DFT results

According to r²SCAN, an O atom (bonded to 2 In and 1 Zn; 3.61 Å from the defect) at interstitial H (charge +1; as a hydroxyl; nearest metals Ga at 2.3 Å, Zn at 2.6 Å, In at 2.8 Å, In at 2.9 Å and In at 3.0 Å) in InGaZnO4 with an amorphous structure (remark: not checked against measurements; a learned potential made the glass; includes a lasting rearrangement of the glass; without the cell's charged background, about 0.2 eV higher per unit of positive charge; with the core hole its sign may differ) has an initial-state O 1s binding-energy shift (relative to its element's mean in the defect-free film) of -0.48 eV and an initial-state O 1s binding-energy shift (relative to the same atom without the defect) of -0.08 eV.
At the r²SCAN level, an O atom (bonded to 2 In and 1 Ga; 3.31 Å from the defect) at an O vacancy holding one H (charge -1; as H on metal; the missing O was bonded to 4 In; nearest metals Ga at 1.7 Å, In at 1.7 Å, In at 1.8 Å, In at 3.2 Å and Zn at 3.6 Å) in amorphous InGaZnO_x (In/Ga/Zn molar ratio 4/1/1) (remark: not checked against measurements; a learned potential made the glass; it may ionize in a larger cell; metals trap two of the electrons, and in HSE06 such forms are almost never as stable as charge +1; without the cell's charged background, about 0.2 eV higher per unit of positive charge; with the core hole its sign may differ) shows an initial-state O 1s binding-energy shift (relative to its element's mean in the defect-free film) of 0.11 eV and an initial-state O 1s binding-energy shift (relative to the same atom without the defect) of -0.06 eV.
At the r²SCAN level, an O atom (bonded to 3 Ga; 2.73 Å from the defect) at interstitial H (charge +1; as a hydroxyl; nearest metals Ga at 2.3 Å, Ga at 2.4 Å, Ga at 2.4 Å, Ga at 2.8 Å and Ga at 3.0 Å) in Ga2O3 with an amorphous structure (remark: not checked against measurements; a learned potential made the glass; without the cell's charged background, about 0.2 eV higher per unit of positive charge; with the core hole its sign may differ) shows an initial-state O 1s binding-energy shift (relative to its element's mean in the defect-free film) of -0.47 eV and an initial-state O 1s binding-energy shift (relative to the same atom without the defect) of 0.12 eV.
According to r²SCAN, an O atom (bonded to 1 In and 2 Ga; to 2 In and 1 Ga without the defect; 2.98 Å from the defect) at an O vacancy holding one H (charge +1; as H on metal; the missing O was bonded to 1 In and 2 Ga; nearest metals Ga at 1.8 Å, Ga at 2.2 Å, In at 2.5 Å, Ga at 2.8 Å and In at 3.6 Å) in a-In-Ga-O (cation ratio In:Ga = 1:1) (remark: not checked against measurements; a learned potential made the glass; without the cell's charged background, about 0.2 eV higher per unit of positive charge; with the core hole its sign may differ) has an initial-state O 1s binding-energy shift (relative to its element's mean in the defect-free film) of -0.47 eV and an initial-state O 1s binding-energy shift (relative to the same atom without the defect) of 0.09 eV.
At the r²SCAN level, an O atom (bonded to 4 In; 3.19 Å from the defect) at interstitial H (charge -1; as a hydroxyl; nearest metals In at 2.5 Å, In at 2.6 Å, In at 2.6 Å, In at 2.7 Å and In at 3.0 Å) in a-In-Zn-O (cation ratio In:Zn = 5:1) (remark: not checked against measurements; a learned potential made the glass; it may ionize in a larger cell; metals trap two of the electrons, and in HSE06 such forms are almost never as stable as charge +1; includes a lasting rearrangement of the glass; without the cell's charged background, about 0.2 eV higher per unit of positive charge; with the core hole its sign may differ) shows an initial-state O 1s binding-energy shift (relative to its element's mean in the defect-free film) of -0.45 eV and an initial-state O 1s binding-energy shift (relative to the same atom without the defect) of -0.44 eV.
At the r²SCAN level, an O atom (bonded to 1 In and 2 Zn; to 1 In and 3 Zn without the defect; 1.70 Å from the defect) at an O vacancy holding two H (charge +2; as one H on metal and a hydroxyl; the missing O was bonded to 2 In and 2 Zn; nearest metals Zn at 1.9 Å, In at 2.0 Å, In at 2.3 Å, Zn at 3.0 Å and Zn at 3.5 Å) in a-In-Zn-O (cation ratio In:Zn = 1:2) (remark: not checked against measurements; a learned potential made the glass; without the cell's charged background, about 0.2 eV higher per unit of positive charge; with the core hole its sign may differ) shows an initial-state O 1s binding-energy shift (relative to its element's mean in the defect-free film) of -0.46 eV and an initial-state O 1s binding-energy shift (relative to the same atom without the defect) of -0.07 eV.
According to r²SCAN, an O atom (bonded to 1 In and 3 Zn; 3.00 Å from the defect) at an O vacancy (charge 0; the missing O was bonded to 1 In and 3 Zn; nearest metals Zn at 1.5 Å, Zn at 1.7 Å, Zn at 1.7 Å, Zn at 2.7 Å and In at 3.0 Å) in a-In-Zn-O (cation ratio In:Zn = 1:1) (remark: not checked against measurements; a learned potential made the glass; it may ionize in a larger cell; includes a lasting rearrangement of the glass; with the core hole its sign may differ) has an initial-state O 1s binding-energy shift (relative to its element's mean in the defect-free film) of 0.30 eV and an initial-state O 1s binding-energy shift (relative to the same atom without the defect) of 0.08 eV.
At the r²SCAN level, an O atom (bonded to 1 In, 2 Ga and 1 Zn; 3.67 Å from the defect) at an O vacancy (charge +2; the missing O was bonded to 2 In, 1 Ga and 1 Zn; nearest metals In at 2.1 Å, Ga at 2.2 Å, Zn at 2.5 Å, Zn at 3.6 Å and In at 3.6 Å) in amorphous InGaZnO_x (In/Ga/Zn molar ratio 1/3/2) (remark: not checked against measurements; a learned potential made the glass; without the cell's charged background, about 0.2 eV higher per unit of positive charge; with the core hole its sign may differ) shows an initial-state O 1s binding-energy shift (relative to its element's mean in the defect-free film) of 0.16 eV and an initial-state O 1s binding-energy shift (relative to the same atom without the defect) of -0.05 eV.
According to r²SCAN, an O atom (bonded to 3 In and 1 Ga; 3.53 Å from the defect) at interstitial H (charge -1; as H on metal; nearest metals In at 1.8 Å, In at 2.1 Å, In at 2.8 Å, In at 2.8 Å and In at 2.8 Å) in amorphous In-Ga-Zn oxide (In:Ga:Zn = 10:1:1) (remark: not checked against measurements; a learned potential made the glass; usually not the lowest form at this charge; without the cell's charged background, about 0.2 eV higher per unit of positive charge; with the core hole its sign may differ) has an initial-state O 1s binding-energy shift (relative to its element's mean in the defect-free film) of 0.24 eV and an initial-state O 1s binding-energy shift (relative to the same atom without the defect) of -0.21 eV.
At the r²SCAN level, an O atom (bonded to 1 Ga and 2 Zn; to 1 Ga and 3 Zn without the defect; 2.41 Å from the defect) at interstitial H (charge +1; as a hydroxyl; nearest metals Zn at 2.3 Å, Ga at 2.5 Å, In at 2.7 Å, Zn at 2.8 Å and Ga at 3.0 Å) in amorphous In-Ga-Zn oxide (In:Ga:Zn = 1:2:1) (remark: not checked against measurements; a learned potential made the glass; includes a lasting rearrangement of the glass; without the cell's charged background, about 0.2 eV higher per unit of positive charge; with the core hole its sign may differ) shows an initial-state O 1s binding-energy shift (relative to its element's mean in the defect-free film) of -0.52 eV and an initial-state O 1s binding-energy shift (relative to the same atom without the defect) of -0.53 eV.
At the r²SCAN level, an O atom (bonded to 1 In, 1 Ga and 2 Zn; 3.80 Å from the defect) at interstitial H (charge -1; as a hydroxyl; nearest metals Zn at 2.5 Å, In at 2.7 Å, In at 2.8 Å, Ga at 2.9 Å and Zn at 2.9 Å) in amorphous InGaZnO_x (In/Ga/Zn molar ratio 2/2/1) (remark: not checked against measurements; a learned potential made the glass; it may ionize in a larger cell; metals trap two of the electrons, and in HSE06 such forms are almost never as stable as charge +1; includes a lasting rearrangement of the glass; without the cell's charged background, about 0.2 eV higher per unit of positive charge; with the core hole its sign may differ) shows an initial-state O 1s binding-energy shift (relative to its element's mean in the defect-free film) of 0.51 eV and an initial-state O 1s binding-energy shift (relative to the same atom without the defect) of 0.16 eV.
At the r²SCAN level, an O atom (bonded to 1 In and 2 Ga; 2.89 Å from the defect) at interstitial H (charge -1; as H on metal; nearest metals Ga at 1.8 Å, In at 1.8 Å, In at 2.9 Å, Ga at 3.0 Å and Ga at 3.3 Å) in amorphous In-Ga oxide (In:Ga = 2:1) (remark: not checked against measurements; a learned potential made the glass; usually not the lowest form at this charge; without the cell's charged background, about 0.2 eV higher per unit of positive charge; with the core hole its sign may differ) shows an initial-state O 1s binding-energy shift (relative to its element's mean in the defect-free film) of -0.05 eV and an initial-state O 1s binding-energy shift (relative to the same atom without the defect) of 0.06 eV.
According to r²SCAN, an O atom (bonded to 3 In and 1 Zn; 3.89 Å from the defect) at an O vacancy holding one H (charge +1; as H on metal; the missing O was bonded to 3 In and 1 Zn; nearest metals In at 2.1 Å, In at 2.3 Å, Zn at 2.4 Å, In at 2.7 Å and Zn at 3.1 Å) in amorphous In-Ga-Zn oxide (In:Ga:Zn = 4:2:3) (remark: not checked against measurements; a learned potential made the glass; without the cell's charged background, about 0.2 eV higher per unit of positive charge; with the core hole its sign may differ) has an initial-state O 1s binding-energy shift (relative to its element's mean in the defect-free film) of 0.24 eV and an initial-state O 1s binding-energy shift (relative to the same atom without the defect) of 0.16 eV.
At the r²SCAN level, an O atom (bonded to 1 Ga and 2 Zn; 1.78 Å from the defect) at interstitial H (charge +1; as a hydroxyl; nearest metals Zn at 2.4 Å, Zn at 2.5 Å, Zn at 2.5 Å, Zn at 2.6 Å and Ga at 2.8 Å) in amorphous InGaZnO_x (In/Ga/Zn molar ratio 1/3/6) (remark: not checked against measurements; a learned potential made the glass; without the cell's charged background, about 0.2 eV higher per unit of positive charge; with the core hole its sign may differ) shows an initial-state O 1s binding-energy shift (relative to its element's mean in the defect-free film) of 0.41 eV and an initial-state O 1s binding-energy shift (relative to the same atom without the defect) of 0.52 eV.
At the r²SCAN level, an O atom (bonded to 1 In and 2 Ga; 3.99 Å from the defect) at interstitial H (charge -1; as H on metal; nearest metals Ga at 1.5 Å, Ga at 2.1 Å, In at 2.8 Å, Ga at 2.8 Å and In at 2.9 Å) in a-In-Ga-O (cation ratio In:Ga = 1:2) (remark: not checked against measurements; a learned potential made the glass; usually not the lowest form at this charge; without the cell's charged background, about 0.2 eV higher per unit of positive charge; with the core hole its sign may differ) shows an initial-state O 1s binding-energy shift (relative to its element's mean in the defect-free film) of -0.21 eV and an initial-state O 1s binding-energy shift (relative to the same atom without the defect) of -0.24 eV.
At the r²SCAN level, an O atom (bonded to 1 In and 3 Zn; 3.72 Å from the defect) at interstitial H (charge +1; as a hydroxyl; nearest metals Zn at 2.3 Å, In at 2.6 Å, In at 2.6 Å, Zn at 2.6 Å and In at 2.9 Å) in a-In-Zn-O (cation ratio In:Zn = 2:1) (remark: not checked against measurements; a learned potential made the glass; without the cell's charged background, about 0.2 eV higher per unit of positive charge; with the core hole its sign may differ) shows an initial-state O 1s binding-energy shift (relative to its element's mean in the defect-free film) of 0.20 eV and an initial-state O 1s binding-energy shift (relative to the same atom without the defect) of -0.03 eV.
According to r²SCAN, an O atom (bonded to 1 Ga and 3 Zn; 3.30 Å from the defect) at interstitial H (charge -1; as a hydroxyl; nearest metals Zn at 2.5 Å, Ga at 2.6 Å, Zn at 2.6 Å, Zn at 2.6 Å and Zn at 2.6 Å) in a-Ga-Zn-O (cation ratio Ga:Zn = 1:1) (remark: not checked against measurements; a learned potential made the glass; it may ionize in a larger cell; metals trap two of the electrons, and in HSE06 such forms are almost never as stable as charge +1; includes a lasting rearrangement of the glass; without the cell's charged background, about 0.2 eV higher per unit of positive charge; with the core hole its sign may differ) has an initial-state O 1s binding-energy shift (relative to its element's mean in the defect-free film) of -0.03 eV and an initial-state O 1s binding-energy shift (relative to the same atom without the defect) of -0.09 eV.
At the r²SCAN level, an O atom (bonded to 3 In and 1 Zn; 3.48 Å from the defect) at an O vacancy holding two H (charge 0; as two H on metals; the missing O was bonded to 2 In and 2 Zn; nearest metals In at 2.2 Å, In at 2.2 Å, Zn at 2.6 Å, Zn at 3.1 Å and In at 3.7 Å) in amorphous InGaZnO_x (In/Ga/Zn molar ratio 2/1/2) (remark: not checked against measurements; a learned potential made the glass; with the core hole its sign may differ) shows an initial-state O 1s binding-energy shift (relative to its element's mean in the defect-free film) of 0.30 eV and an initial-state O 1s binding-energy shift (relative to the same atom without the defect) of 0.06 eV.
According to r²SCAN, an O atom (bonded to 3 Ga; 2.33 Å from the defect) at interstitial H (charge +1; as a hydroxyl; nearest metals Ga at 2.5 Å, In at 2.7 Å, Ga at 2.8 Å, In at 3.1 Å and Ga at 3.2 Å) in amorphous InGaZnO_x (In/Ga/Zn molar ratio 1/4/1) (remark: not checked against measurements; a learned potential made the glass; without the cell's charged background, about 0.2 eV higher per unit of positive charge; with the core hole its sign may differ) has an initial-state O 1s binding-energy shift (relative to its element's mean in the defect-free film) of 0.11 eV and an initial-state O 1s binding-energy shift (relative to the same atom without the defect) of 0.45 eV.
According to r²SCAN, an O atom (bonded to 1 In and 2 Zn; 3.84 Å from the defect) at interstitial H (charge -1; as a hydroxyl; nearest metals Zn at 2.2 Å, In at 2.5 Å, In at 2.7 Å, Ga at 3.3 Å and Ga at 3.3 Å) in amorphous InGaZnO_x (In/Ga/Zn molar ratio 3/1/2) (remark: not checked against measurements; a learned potential made the glass; the structure isn't a minimum in HSE06; it may ionize in a larger cell; metals trap two of the electrons, and in HSE06 such forms are almost never as stable as charge +1; includes a lasting rearrangement of the glass; without the cell's charged background, about 0.2 eV higher per unit of positive charge; with the core hole its sign may differ) has an initial-state O 1s binding-energy shift (relative to its element's mean in the defect-free film) of -0.18 eV and an initial-state O 1s binding-energy shift (relative to the same atom without the defect) of 0.28 eV.
According to r²SCAN, an O atom (bonded to 3 Ga; 3.64 Å from the defect) at interstitial H (charge -1; as H on metal; nearest metals Ga at 1.7 Å, Ga at 2.0 Å, Ga at 2.5 Å, Zn at 2.9 Å and Ga at 3.1 Å) in amorphous Ga-Zn oxide (Ga:Zn = 5:1) (remark: not checked against measurements; a learned potential made the glass; usually not the lowest form at this charge; without the cell's charged background, about 0.2 eV higher per unit of positive charge; with the core hole its sign may differ) has an initial-state O 1s binding-energy shift (relative to its element's mean in the defect-free film) of -0.09 eV and an initial-state O 1s binding-energy shift (relative to the same atom without the defect) of -0.50 eV.
At the r²SCAN level, an O atom (bonded to 2 Ga and 1 Zn; 2.98 Å from the defect) at an O vacancy (charge 0; the missing O was bonded to 3 Ga; nearest metals Ga at 1.4 Å, Ga at 1.6 Å, Ga at 2.3 Å, Ga at 3.4 Å and Zn at 3.4 Å) in a-Ga-Zn-O (cation ratio Ga:Zn = 2:1) (remark: not checked against measurements; a learned potential made the glass; with the core hole its sign may differ) shows an initial-state O 1s binding-energy shift (relative to its element's mean in the defect-free film) of -0.78 eV and an initial-state O 1s binding-energy shift (relative to the same atom without the defect) of -0.26 eV.
At the r²SCAN level, an O atom (bonded to 4 Zn; 3.67 Å from the defect) at interstitial H (charge -1; as a hydroxyl; nearest metals Zn at 2.2 Å, Zn at 2.3 Å, In at 2.5 Å, Zn at 2.7 Å and Zn at 2.9 Å) in amorphous In-Ga-Zn oxide (In:Ga:Zn = 1:1:4) (remark: not checked against measurements; a learned potential made the glass; metals trap two of the electrons, and in HSE06 such forms are almost never as stable as charge +1; includes a lasting rearrangement of the glass; without the cell's charged background, about 0.2 eV higher per unit of positive charge; with the core hole its sign may differ) shows an initial-state O 1s binding-energy shift (relative to its element's mean in the defect-free film) of -0.52 eV and an initial-state O 1s binding-energy shift (relative to the same atom without the defect) of 0.06 eV.
At the r²SCAN level, an O atom (bonded to 2 In, 1 Ga and 1 Zn; 3.85 Å from the defect) at interstitial H (charge -1; as a hydroxyl; nearest metals Zn at 2.1 Å, In at 2.4 Å, Zn at 2.5 Å, Zn at 2.6 Å and Zn at 2.9 Å) in amorphous In-Ga-Zn oxide (In:Ga:Zn = 5:1:6) (remark: not checked against measurements; a learned potential made the glass; the structure isn't a minimum in HSE06; it may ionize in a larger cell; metals trap two of the electrons, and in HSE06 such forms are almost never as stable as charge +1; includes a lasting rearrangement of the glass; without the cell's charged background, about 0.2 eV higher per unit of positive charge; with the core hole its sign may differ) shows an initial-state O 1s binding-energy shift (relative to its element's mean in the defect-free film) of 0.01 eV and an initial-state O 1s binding-energy shift (relative to the same atom without the defect) of -0.08 eV.